| Compound | Space group | Functional | Enthalpy of formation [eV per atom] |
|---|---|---|---|
| KMn2Cu2AsSe2 | P4mm | DFT (r2SCAN) | -0.64 |